Crystal	Theory	Remark	std. dev. over samples of the defect's diffusion activation energy, q = +2, 100–400 °C [eV]
an O vacancy in amorphous Ga-Zn oxide (Ga:Zn = 1:1)	HISS + transition-state theory with r2SCAN prefactors	a learned potential made the glass; not checked against measurements	0.30